First-principles data

## Pb₃SnS₄(010) surface [P2₁/m], 4.1 Å thick film
HSEsol results
remark: doubtful: it includes the strain energy of another functional's geometry
E_surf: 0.2 J/m²

## Pt₃O₄(111) surface [Pm3̄n], 4.8 Å thick film
SOGGA results
E_surf: 1.8 J/m²

## ScHfNi(001) surface [Pnma], 7.6 Å thick film
PBEsol results
E_surf: 1.9 J/m²

## CdAlSbSe [R3m], (11-20) surface, 19.5 Å film
mBEEF results
remark: doubtful: it includes the strain energy of another functional's geometry
E_surf: 0.5 J/m²

## SrMg₄Ag₂(001) surface [P4₂/mnm], 6.8 Å thick film
vdW-DF-C09 results
remark: doubtful: it includes the strain energy of another functional's geometry
E_surf: 1.1 J/m²

## LaZn₃Al(100) surface [I4mm], 4.3 Å thick film
PBEsol results
E_surf: 1.3 J/m²

## SrPdAl₃(100) surface [I4mm], 13.0 Å thick film
r²SCAN+rVV10 results
E_surf: 1.2 J/m²

## Ba₂CuZn(112̄0) surface [R3m], 8.9 Å thick film
PBEsol results
E_surf: 0.6 J/m²

## NbMo₆(101̄0) surface [R3̄], 6.8 Å thick film
HSE12s results
remark: doubtful: it includes the strain energy of another functional's geometry
E_surf: 3.5 J/m²

## Ag5In2Sn2 [P-1], (010) surface, 20.3 Å film
HISS results
remark: doubtful: it includes the strain energy of another functional's geometry
E_surf: 0.5 J/m²

## IrCu3 [P4/nmm], (100) surface, 8.0 Å film
PBEsol results
E_surf: 2.2 J/m²

## NbCuSn(010) surface [Pnma], 7.8 Å thick film
PBEsol results
E_surf: 1.8 J/m²

## MgB2C2 [Pnnm], (001) surface, 9.7 Å film
PBEsol results
E_surf: 2.7 J/m²

## Pd₇Ni₅(100) surface [C2/m], 16.3 Å thick film
MACE-MPA-0 (machine-learned potential) results
E_surf: 1.6 J/m²

## Ir₂PdSi₂(100) surface [P4/mbm], 17.5 Å thick film
BLYP results
remark: doubtful: it includes the strain energy of another functional's geometry
E_surf: 1.5 J/m²

## Sc₄RhPd₂Ga(101̄0) surface [R3̄m], 6.7 Å thick film
MACE-MPA-0 (machine-learned potential) results
E_surf: 1.3 J/m²